compound & symmetry & case & method & remark & result \\
\hline
ZrO₂ (orthorhombic, Pca21, polar) with 1.56% of the anions replaced by S & - & fully relaxed (zero stress), Zr₃₂O₆₃S supercell, single ferroelectric domain, Voigt axes 1 ∥ long lattice vector and 3 ∥ P counted from fluorite & HSE06 & not checked against measurements & second-order elastic constant C11 346 GPa; second-order elastic constant C22 386 GPa; second-order elastic constant C33 374 GPa; second-order elastic constant C23 125 GPa; second-order elastic constant C13 95 GPa; second-order elastic constant C12 134 GPa \\
rutile TiO2 & P42/mnm & Cu on Ti's site, net spin 1 μB at charge -2 and 0 μB at charge -3 & r2SCAN + one-dimensional multiphonon theory with HSE06 coupling & depends on the cell's size; other routes probably dominate; such values missed their lab check badly, and real capture can be far faster & σ_n (direct multiphonon, 300 K, q = -2) 1.4e-17 cm² \\
Al(CH₃)₃* on Al/Sc-terminated Al₃Sc(111) precovered with 4.3 N(CH₃)₂/nm² & - & simulation cell of 1.16 nm² in the surface plane & RPBE//rev-vdW-DF2 & the same calculation in rev-vdW-DF2 missed its lab check on clean surfaces; the surface itself rearranges & surface binding energy of the adsorbate, E_b (negative if bound) 0.44 eV \\
O_i near the interfaces of Hf₀.₅Zr₀.₅O₂ with a SiO₂ interlayer on Si(001) & - & 0.6 Å into the Si from interface 1, the upper (001) face of Si against SiO2, bonded to 2 Si at charge 0 & HISS & one site in one model; shallow levels aren't counted; the defect moves or rebonds away from this site & stable charge state throughout the Si band gap 0.00 e \\
the aqueous cleavage of the Al-O bond of AlF2(H2O)-OAl(OH)2(H2O) (a cluster model of Al2O3) by HF & - & 3 further explicit waters, etchant at 1 mol/L, a path on which the metal first binds the new group & ωB97M-V/C-PCM//B3LYP-D4 & this method missed its lab check; the metal has fewer neighbors than in many solids, so may react far more easily than its film; the metal may hold too few waters; ωB97M-V's barriers on metals are below measured ones; forms with a further bridge, which can be much lower, were left out & activation free energy at 25 °C (largest rise from the reactants or any earlier minimum) 34.0 kJ/mol; log₁₀(k_TST/s⁻¹) per bond (25 °C, [etchant] = 1 M) 6.8 \\
CH4 adsorbed on bare α-Al2O3(1-102) & - & coverage 0.82 per nm², intact & r2SCAN+rVV10 & - & adsorption energy, negative when adsorption is favourable -0.31 eV \\
InAlP2 (P-4m2) with S on 6.25% of the P sites (1.4×10²¹ cm⁻³) & - & ordered alloy, periodic array of neutral dopants, at the undoped r2SCAN lattice, no spin-orbit coupling & r²SCAN & not checked against measurements & electron–dopant coupling strength (RMS matrix element × cell volume, Δk = 1.11 Å⁻¹, 0.14 eV from the CB edge) 57 eV Å³ \\
2H-molybdenum diselenide & - & Cd-for-Mo substitution (CdMo) & r2SCAN+rVV10 & - & net atomic charge of Cd from Bader analysis, defect charge state +1 0.74 e \\
exit-channel complex of the gas-phase Si(OCH₃)₃(CH₂CH₂CH₃) + SiCl(OSiH₃)₃ → SiCl(OCH₃)₂(CH₂CH₂CH₃) + Si(OCH₃)(OSiH₃)₃ reaction & - & singlet; second reactant: a molecular model of a chloride; surface modeled: silica & ωB97X-D3(BJ) & - & entropy change from the isolated reactants at 298 K and 1 bar -207.8 J/(mol K); Hirshfeld fragment charge (first reactant) 0.08 e \\
hafnon (hafnium silicate) & - & F–vacancy complex (FO–VHf), charge -3, atom: Hf with 7 O at 1.96 to 2.33 Å and 1 F at 2.40 Å, 2.4 Å from the defect & HSE06 ΔSCF on r2SCAN geometries & such values missed their lab check, which had only other elements; the frozen core may make Hf's shifts 10 to 20% too large & change in hafnium 4f binding energy from its perfect-crystal value -0.71 eV \\
Mo(110) (clean) & - & band of the bend of CH bonded to two C and N (mixed with the rock of CH3 bonded to C; C-C stretch of CH3 bonded to C; the lower in wavenumber of 2 such; 2 modes per cell) at the reacting site after the step SiH3(NiPr2) → SiH3* + NiPr2*, lateral cell size 1.1 nm² & PBEsol & such values missed their lab check in r2SCAN+rVV10; the product may have lower forms & intensity-weighted band centre (harmonic) 1172 1/cm \\
reaction Ni(EtCp)2* → Ni(cyclo[C(CHCH3)CHCHCHCH])(EtCp)* + H* on Al-terminated NiAl(100) & - & - & rev-vdW-DF2 & this method missed its lab check & E_a from the adsorbed reactant 0.90 eV; TS energy vs. gas-phase reactant -1.44 eV \\
polar orthorhombic (Pca21) HfO2 with La on 12.5% of the cation sites and compensating vacancies on 3.12% of the O sites & - & (001) film at +2% biaxial strain, one quasi-random Hf28La4O62 cell & PBEsol & not checked against measurements; the polar phase is strongly distorted & mean static k value at fixed strain 28.1; ε_⊥ (static, normal to the film plane, fixed strain) 30.5; orientationally averaged ε_∞ 5.03; static dielectric tensor component ε_11 at fixed strain, with 1 along the long axis a 23.3; strain-clamped static dielectric constant ε_bb 30.4; ε_cc(0) at fixed strain, c being the polar axis 30.5 \\
cubic ordered Mg₀.₇₅Cd₀.₂₅Te & #215 & P-for-Mg substitution (PMg), ordered phase of the alloy & HSE06 & - & full width at half maximum of the emission band at 300 K for hole capture at charge 0 0.50 eV \\
monoclinic hafnium oxide & - & Mg–vacancy complex (MgHf–VO), 4-fold Hf-coordinated O site, mean distance 2.20 Å, total magnetic moment 1 μB for q = -1 and 0 μB for q = -2, metastable configuration for q = -1 & HSE06 & such values missed their lab check & relaxation energy in charge state -1, from the equilibrium geometry of charge state -2 1.01 eV; dimensionless Huang–Rhys coupling constant S for the defect relaxing in charge state -1 from its charge -2 geometry 30; effective harmonic phonon energy of the q = -1 potential energy curve in the -1/-2 configuration coordinate diagram 27 meV; relaxation energy in charge state -2, from the equilibrium geometry of charge state -1 0.99 eV; dimensionless Huang–Rhys coupling constant S for the defect relaxing in charge state -2 from its charge -1 geometry 29; effective harmonic phonon energy of the q = -2 potential energy curve in the -1/-2 configuration coordinate diagram 27 meV \\
reaction Cu(P(CH3)3)(acac)* → Cu(CH3C(O)CHC(CH2)O)(P(CH3)3)* + H* on Al/Cu-terminated θ-CuAl2(101) & - & acac: acetylacetonate & RPBE//rev-vdW-DF2 & this method puts whole depositions too far uphill & reaction energy at infinite separation of the adsorbed species 0.21 eV \\